{"compound": "am-Ga2O3", "system": "Ga atom (bonded to 3 O; to 4 O without the defect; 2.30 Å from the defect) at an O vacancy holding two H (charge +2; as one H on metal and a hydroxyl; the missing O was bonded to 3 Ga; nearest metals Ga at 1.8 Å, Ga at 1.8 Å, Ga at 2.3 Å, Ga at 2.9 Å and Ga at 3.3 Å)", "method": "LAK on r²SCAN geometries", "remark": "such values missed their lab check; a learned potential made the glass", "⁷¹Ga quadrupole coupling constant (C_Q) [MHz]": 58.4}
{"compound": "TaC", "space_group": "Fm-3m", "system": "La on Ta's site", "method": "r2SCAN", "net Bader charge of lanthanum [e]": 1.45, "magnetic moment on the La atom [μ_B]": 0, "relaxation volume ΔV_rel [Å^3]": 13.9, "shortest lanthanum-carbon distance [Å]": 2.40}
{"compound": "amorphous Al2O3 with an amorphous ZrO2 overlayer", "system": "Al atom (bonded to 4 O at 1.76 to 1.95 Å and 1 Zr at 3.20 Å; 1.8 Å from the defect's centre; 1.0 Å into the amorphous Al2O3 from the interface) at an O vacancy (charge +1; spin moment 1 μB; 0.5 Å into the amorphous Al2O3 from the interface) in a stack", "method": "PBEsol ΔSCF on HSE06 geometries", "remark": "atoms' shifts narrowly missed their lab check; one small model of the interface; includes a move of the unpaired electrons, which photoemission may not show; the frozen core made Al's shifts 12% off in test molecules", "ΔBE(Al 2p), final-state component, w.r.t. avg. BE inside defect-free a-Al2O3 [eV]": -0.74}
{"compound": "acid hydrolysis of the Ge–Si bond in the SiGe cluster model GeH(SiH3)(OH)-SiH3 by aqueous H3O⁺", "system": "direct mechanism with no adduct intermediate, 3 additional explicit waters, etchant concentration 1 mol/L", "method": "r²SCAN-D4/SMD//B3LYP-D4", "remark": "this method missed its lab check; the change with temperature is unreliable; a structure keeps a stray imaginary mode; probably too high, as the hydronium must stay beside the bond; ωB97M-V's barriers for Ge and SiGe are far above those from measured etch rates", "log10 of the pseudo-first-order Eyring rate constant per bond in s⁻¹ at 80 °C and 1 mol/L etchant": -15.0, "log10 of the pseudo-first-order Eyring rate constant per bond in s⁻¹ at 160 °C and 1 mol/L etchant": -11.5}
{"compound": "dissociation of adsorbed CCCHCHCO into adsorbed CCHCHCC and O on Rh(100)", "method": "rev-vdW-DF2", "remark": "this method missed its lab check", "intrinsic activation energy of the surface step, from the adsorbed reactant [eV]": 1.16}
{"compound": "wurtzite AlN", "space_group": "P63mc", "system": "Zr on Al's site next to interstitial N, charge -2, Cs symmetry, local vibrational mode: the 3rd highest of 3, mostly of atoms other than the defect's N", "method": "RPBE at r²SCAN's lattice", "vibrational wavenumber in the harmonic approximation using a cell with 72 sites and a single k point [cm-1]": 996}
{"compound": "4H-SiC(000-1), with one H on each top C atom, after replacing 12.2 H per nm² by Cl", "system": "removal of one surface atom as CCl4(g), 0.98 nm² cell", "method": "rev-vdW-DF2//r²SCAN+rVV10", "remark": "not checked against measurements; a rebuilt layer, which a real surface needn't reach; an upper bound; on the hexagonally stacked one of this polytype's two terraces", "energy cost of removal at the easiest site found, with any ligands abstracted from the surface [eV]": 9.29}
{"compound": "α-aluminum oxide", "system": "C_O-H_i, overall spin moment 0 μB when the defect charge is +3, 1 μB when it is +2, metastable arrangement when it is +2", "method": "HSE06", "remark": "it has rearranged away from the named sites; one charge is never the lowest (negative U); the carrier changes its orbital on the way; one vibration describes it poorly; such barriers missed their lab check, and real ones can be far lower", "Marcus barrier for conduction-band electron capture by the +3 charge state [eV]": 0.21, "height of the crossing point above the initial-state minimum in the configuration coordinate diagram, hole capture at q = +2 [eV]": 0.02, "hole capture barrier from Marcus theory (initial charge state +2) [eV]": 0.04}
{"compound": "monoclinic zirconium dioxide", "space_group": "P21/c", "system": "Ge_Zr-Sr_Zr, in the q = -2 charge state", "method": "r2SCAN", "remark": "such values missed their lab check", "defect-induced change in the 1s binding energy of one oxygen atom 4.4 Å from the center of the defect (initial-state model, relative to the perfect crystal) [eV]": -0.73}
{"compound": "amorphous Ga-Zn oxide (Ga:Zn = 5:1)", "system": "Ga atom (bonded to 5 O; 3.21 Å from the defect) at an O vacancy (charge 0; the missing O was bonded to 2 Ga and 1 Zn; nearest metals Zn at 1.6 Å, Ga at 1.7 Å, Ga at 1.7 Å, Ga at 3.2 Å and Ga at 3.7 Å)", "method": "HSE06 on r²SCAN geometries", "remark": "such values missed their lab check; a learned potential made the glass", "⁷¹Ga quadrupole coupling constant (C_Q) [MHz]": 9.1}
{"compound": "wurtzite gallium(III) nitride", "space_group": "P63mc", "system": "Li_Ga-P_N, charge -2, C3v symmetry, local vibrational mode: the 6th highest of 7, 2-fold degenerate, in a phonon gap", "method": "r2SCAN", "normalised kinetic energy distribution (KED) weight of the Ga atom contributing 3rd most to the mode out of 5 nearby": 0.04, "fraction of the mode's kinetic energy on a nearby Ga atom (4th largest contribution among 5 such atoms)": 0.04, "fraction of the mode's kinetic energy on a nearby Ga atom (5th largest contribution among 5 such atoms)": 0.04}
{"compound": "cobalt monosilicide", "space_group": "P213", "system": "isolated 0.76 nm thick (111) slab, non-symmetric slab of 12 atomic layers, top terminated by Co at 0.71 Å above the next Si plane, ordered N adsorbate layer at 3 atoms/nm² on that face, 300 K, conduction along [10-1]", "method": "r2SCAN", "remark": "not checked against measurements; magnetic here, unlike the bulk, perhaps spuriously; functionals differ widely on its moments", "conductance per unit width in the ballistic limit [G₀/nm]": 2.18, "area-normalized ballistic conductance [×10¹⁵ S/m²]": 0.222, "ballistic conductance per unit area normalised by its bulk value": 3.37, "conductivity normalised by its bulk value at the same constant τ": 4.12, "majority-spin fraction of the ballistic conductance [%]": 73, "G_bal/G_bal,clean along the same crystal direction": 1.21}
{"compound": "amorphous SiO2 with 4.1 OH per nm²", "system": "band of the O-H stretch of hydrogen-bonded OH bonded to Si (the lower in wavenumber of 2 such; one mode per cell) at the reacting site before the step O-H* + Si(nPr)(OMe)3 → O-Si(OMe)3* + C3H8, 1.5 nm² cell", "method": "PBEsol", "remark": "not checked against measurements; one small patch, and a learned potential made the glass", "infrared intensity per cell for polarization perpendicular to the surface [km/mol]": 0.1}
{"compound": "a-In-Zn-O (cation ratio In:Zn = 2:1)", "system": "Zn atom (bonded to 4 O at 1.90 to 2.09 Å) (the higher in coupling of 2 such), pristine, quenched model 7", "method": "r2SCAN", "remark": "such values missed their lab check; a learned potential made the glass", "⁶⁷Zn quadrupole coupling C_Q (eQV_zz/h) [MHz]": -21.0, "electric-field-gradient (EFG) asymmetry η": 0.86}
{"compound": "the reaction SiH4* → SiH3* + H* on Si-terminated Mo3Si(110) precovered with 8.9 Si per nm²", "system": "1.35 nm² cell", "method": "optB88-vdW//rev-vdW-DF2", "remark": "not checked against measurements", "reaction energy for separately adsorbed reactants and products [eV]": -0.81}
{"compound": "diamond cubic silicon", "space_group": "Fd-3m", "system": "S_Si-V_Si, most favourable atomic arrangement for each defect charge", "method": "DD-r²SCAN", "charge-state -1 relaxation volume, Fermi level pinned to the valence band edge [Å^3]": -18.1, "Ω_rel for q = -1 with EF at the conduction-band minimum [Å^3]": -15.4, "minimum dE_f/dε over defect orientations for biaxial tensile strain in the (001) plane, q = -1, EF at the VBM [meV/%]": 113, "largest (most positive) strain derivative of the formation energy among defect orientations, (001) biaxial tension, charge state -1, Fermi level at the valence band maximum [meV/%]": 198, "lowest slope of formation energy vs. tensile strain among defect orientations, uniaxial stress along [110], charge -1, Fermi level at the valence band maximum [meV/%]": 18, "formation energy change per unit tensile strain under [110] uniaxial stress, highest value over orientations, q = -1, EF at the valence band maximum [meV/%]": 167}
{"compound": "molybdenum disulphide", "system": "S primary knock-on atom (PKA), 2H stacking, 3 Mo nearest neighbours, 0 K, 150-atom cell with r2SCAN+rVV10 lattice parameters, initial velocity roughly 3° from [0001], at 47° to a bond, line of flight passing 0.2 Å from the S atom 3.1 Å ahead, individual trajectory for a 32.6 eV recoil", "method": "r²SCAN molecular dynamics", "number of surviving Mo vacancies": 0.00, "number of surviving S vacancies": 1, "number of displaced atoms remaining (interstitial, off-site or antisite)": 2, "number of atoms that replaced another atom of the same element": 1, "final displacement of the primary knock-on atom [Å]": 3.0}
{"compound": "Ru2Al3", "space_group": "I4/mmm", "system": "isolated 0.36 nm thick (101) slab, atomic layers: 6, termination: Al on both faces, as-cut spacing to next Al layer: 0.58 Å", "method": "PBEsol on rescaled r²SCAN geometries", "remark": "not checked against measurements; partly reconstructed from the ideal cut", "formation energy per atom relative to the bulk compound at 0 K (chemical potential of excess atoms taken from aluminum metal) [eV/atom]": 0.833, "E_excess/A_nominal at 0 K (surplus atoms vs. metallic Al) [J/m^2]": 1.79}
{"compound": "O_i near the a-Al2O3/a-InGaZnO4 interface", "system": "on the a-InGaZnO4 side, 4.4 Å from interface 1, bonds: 2 O at charge +2, 2 Ga and 1 Zn at charge -2", "method": "HISS", "remark": "one site in one model; a metastable level in HSE06; includes a wider rearrangement of the stack; its depth differs with its charge; the same calculation in HSE06 missed its lab check", "ε(+2/+1) − E_VBM, a-InGaZnO4 [eV]": 1.43}
{"compound": "aqueous [Mn(SO4)(OH)(H2O)4]⁻", "system": "distorted octahedral, sextet, ligand bound by 1 sulfuryl O; ligand, in any protonation state: sulfate", "method": "B3LYP-D4/C-PCM with no outer waters", "highest vibrational wavenumber in the harmonic approximation [cm-1]": 3833}
{"compound": "monoclinic HfO2", "space_group": "P21/c", "system": "Zr on Hf's site next to interstitial O, charge -1, spin 1/2, about C1 symmetry", "method": "r²SCAN on HSE06 geometries", "remark": "this charge is never the stable one", "total spin population on the Hf atoms [electrons]": -0.03, "total spin population on the O atoms [electrons]": 1.04, "total spin population on the Zr atoms [electrons]": -0.01}
{"compound": "bare Al(111)", "system": "surface Al atom (bonded to 9 Al, and to Si of the adsorbate; 0.1 Å above the adsorbate-free surface's top heavy atom) beside intact adsorbed Si2Cl6, coverage 0.91 per nm²", "method": "r²SCAN on r²SCAN+rVV10 geometries", "remark": "partly dissociated, with a bond stretched by over 18%; at best metastable, as a reacted form is lower", "initial-state Bader charge of Al (no core hole) [e]": 0.48, "final-state Bader charge of Al, including the core-hole charge [e]": -1.08}
{"compound": "hydroxylated rutile SnO2(110) slab, 4.7 terminal OH and 4.7 μ-OH per nm²", "system": "surface O atom (bonded to 2 Sn; accepting an H bond from N, accepting an H bond from O; 0.7 Å below the adsorbate-free surface's top heavy atom) beside the adsorbed product of the step (O)2Sn(NMe2)2* + H2O → (O)2Sn(NMe2)(OH)* + HNMe2 (earlier: Sn(NMe2)4 binds at O-H and loses NMe2 as HNMe2, then the grafted group loses NMe2 as HNMe2 to another O-H), surface coverage 0.78 nm⁻²", "method": "r²SCAN+rVV10", "remark": "one NMe2 had taken a further hydrogen beforehand, which the equation doesn't show; the product may have lower forms", "smallest bond length d(O–Sn) [Å]": 2.01, "longest O-Sn bond distance [Å]": 2.05, "H···A distance as acceptor A in O–H···A [Å]": 1.76, "H···A distance as acceptor A in N–H···A [Å]": 1.73}
{"compound": "2H-molybdenum ditelluride", "system": "point defect Pd_Mo, under the most favourable growth conditions for the dopant, Δμ_Pd = -0.45 eV and Δμ_Mo = -0.32 eV relative to the elemental phases", "method": "r²SCAN+rVV10 with HSE06 band edges", "remark": "not checked against measurements", "energy of formation for net charge +1 with the electron chemical potential at the VBM [eV]": 1.50, "energy of formation for net charge 0 with the electron chemical potential at the VBM [eV]": 2.02, "energy of formation for net charge -1 with the electron chemical potential at the VBM [eV]": 2.90, "formation energy for EF in the middle of the band gap [eV]": 2.02}